Task: estimate the transition-state theory on optB88-vdW//r2SCAN+rVV10 result for the reaction C4H10O3P* + H* → BuPO3H2 at a full inhibitor layer of butylphosphonic acid (bound by BuPO3H2 + OH* → PC4H10O3* + H2O; 5.4 per nm²) on a-Al<sub>2</sub>O<sub>3</sub> with a surface OH coverage of 7.2 per nm² (1.11 nm² cell) (remark: r2SCAN+rVV10 missed its lab check on layers' densities and losses; a higher saddle may lie on the way; one patch of a glass that a learned potential made; the slab has a lower form).
Answer: forward activation energy from the Arrhenius equation at 250 °C 1.05 eV and log10 of the forward reaction rate constant in s⁻¹, T = 250 °C 2.9

Q: What does transition-state theory on rev-vdW-DF2//r2SCAN+rVV10 give for the reaction C4H9S* + H* → BuSH at a full inhibitor layer of butanethiol (bound by BuSH + OH* → C4H9S* + H2O; 3.3 per nm²) on amorphous HfO2 with 6.7 OH per nm² (1.19 nm² cell) (remark: r2SCAN+rVV10 missed its lab check on layers' densities and losses; one patch of a glass that a learned potential made)?
A: The forward activation energy from the Arrhenius equation at 250 °C is 0.77 eV, the log10 of the forward reaction rate constant in s⁻¹, T = 250 °C is 5.3, the log k<sub>b</sub> (base 10, backward reaction, s⁻¹) at 250 °C is 12.7, the Arrhenius-form activation energy for release of the gaseous product from the surface at 250 °C is 1.25 eV and the log10 of the desorption rate constant of the gaseous product in s⁻¹ at 250 °C is 5.7.

Task: estimate the transition-state theory on rev-vdW-DF2//r2SCAN+rVV10 result for the reaction C2H2N3* + H* → triazole at a full inhibitor layer of 1,2,4-triazole (bound by triazole + OH* → C2H2N3* + H2O; 3.4 per nm²) on a-SiO<sub>2</sub> with a surface OH coverage of 4.1 per nm² (1.45 nm² cell) (remark: r2SCAN+rVV10 missed its lab check on layers' densities and losses; a lower path may exist; one patch of a glass that a learned potential made; the products lie above the transition state; the slab has a lower form).
Answer: forward activation energy from the Arrhenius equation at 250 °C 0.90 eV and log10 of the forward reaction rate constant in s⁻¹, T = 250 °C 4.0

Q: What does transition-state theory on ωB97M-V//r2SCAN+rVV10 give for the reaction C6H4N3* + H* → benzotriazole at a full inhibitor layer of benzotriazole (bound by benzotriazole + NH2* → C6H4N3* + NH3; 3.4 per nm²) on a-Si<sub>3</sub>N<sub>4</sub> with an areal density of 4.3 per nm² for NH<sub>2</sub> and 4.3 per nm² for NH (1.16 nm² cell) (remark: r2SCAN+rVV10 missed its lab check on layers' densities and losses; its edge-sharing tetrahedra may be unusually reactive; one patch of a glass that a learned potential made; the products lie above the transition state; the saddle may be that of another motion; the slab has a lower form)?
A: The forward activation energy from the Arrhenius equation at 250 °C is 3.19 eV and the log10 of the forward reaction rate constant in s⁻¹, T = 250 °C is -17.2.

Q: What does transition-state theory on optB88-vdW//r2SCAN+rVV10 give for the reaction C3H7O* → C3H6O + H* at a full inhibitor layer of isopropanol (bound by iPrOH → C3H7O* + ½ H2; 3.8 per nm²) on bare Ru(0001) surface (1.57 nm² cell) (remark: r2SCAN+rVV10 missed its lab check on layers' densities and losses; a higher saddle may lie on the way)?
A: The forward activation energy from the Arrhenius equation at 250 °C is 0.76 eV, the log10 of the forward reaction rate constant in s⁻¹, T = 250 °C is 5.9 and the log k<sub>b</sub> (base 10, backward reaction, s⁻¹) at 250 °C is 5.6.